Calculated properties

hexagonal La2Co2Cl (P-6m2, no. 187) | r²SCAN | width of the spectral range with hyperbolic behavior: 0.00 eV | CIE 1976 a,b chroma: 5 | lightness L*: 73.9 | colour coordinate a*: -3 | color coordinate b*: 4 | lowest principal plasma energy: 1.12 eV
tetragonal NiZr2N2 (I4/mmm, no. 139) | r²SCAN | width of the spectral range with hyperbolic behavior: 0.00 eV | CIE 1976 a,b chroma: 3 | lightness L*: 66.1 | colour coordinate a*: 0.00 | color coordinate b*: 3 | lowest principal plasma energy: 3.54 eV
monoclinic Hf6C5N (C2/m, no. 12) | r²SCAN | width of the spectral range with hyperbolic behavior: 0.00 eV | CIE 1976 a,b chroma: 4 | lightness L*: 68.8 | colour coordinate a*: 0.00 | color coordinate b*: 4 | lowest principal plasma energy: 4.50 eV
chalcopyrite CdSnAs2 (I-42d) | r²SCAN+rVV10 | width of the spectral range with hyperbolic behavior: 0.00 eV | CIE 1976 a,b chroma: 7 | lightness L*: 68 | colour coordinate a*: 4 | color coordinate b*: 5 | α_sol (flat surface): 62 %
hexagonal Sc2Fe3Si (P63/mmc, no. 194) | r²SCAN | width of the spectral range with hyperbolic behavior: 0.00 eV | CIE 1976 a,b chroma: 2 | lightness L*: 80 | colour coordinate a*: -1 | color coordinate b*: 2 | α_sol (flat surface): 41 %
Ti4Mn3Rh (Pmmm) | r²SCAN | width of the spectral range with hyperbolic behavior: 0.00 eV | CIE 1976 a,b chroma: 2 | lightness L*: 77 | colour coordinate a*: 2 | color coordinate b*: 0.0 | lowest principal plasma energy: 4.05 eV
rhombohedral Ti2VMo2 (R-3m, no. 166) | r²SCAN+rVV10 | width of the spectral range with hyperbolic behavior: 0.00 eV | CIE 1976 a,b chroma: 2 | lightness L*: 81 | colour coordinate a*: -1 | color coordinate b*: 2 | lowest principal plasma energy: 4.36 eV
cubic RhCuGa2 (Fm-3m, no. 225) | r²SCAN | width of the spectral range with hyperbolic behavior: 0.00 eV | CIE 1976 a,b chroma: 3 | lightness L*: 69 | colour coordinate a*: -1 | color coordinate b*: -3 | lowest principal plasma energy: 7.63 eV
tetragonal Hg2GeSiAs4 (I-4, no. 82) | r²SCAN | width of the spectral range with hyperbolic behavior: 0.00 eV | CIE 1976 a,b chroma: 7 | lightness L*: 70 | colour coordinate a*: 6 | color coordinate b*: -3 | α_sol (flat surface): 56 %
rhombohedral Pt3Pb2Te2 (R-3m, no. 166) | r²SCAN | width of the spectral range with hyperbolic behavior: 0.00 eV | CIE 1976 a,b chroma: 2.2 | lightness L*: 74 | colour coordinate a*: 1 | color coordinate b*: -2 | lowest principal plasma energy: 2.76 eV
monoclinic PaHfCo2 (P21/m, no. 11) | r²SCAN | width of the spectral range with hyperbolic behavior: 0.00 eV | CIE 1976 a,b chroma: 1 | lightness L*: 80.8 | colour coordinate a*: 0.00 | color coordinate b*: 1 | lowest principal plasma energy: 2.68 eV
rhombohedral Ti5CN4 (R-3m, no. 166) | r²SCAN | width of the spectral range with hyperbolic behavior: 0.00 eV | CIE 1976 a,b chroma: 26 | lightness L*: 64 | colour coordinate a*: 23 | color coordinate b*: 12 | lowest principal plasma energy: 6.34 eV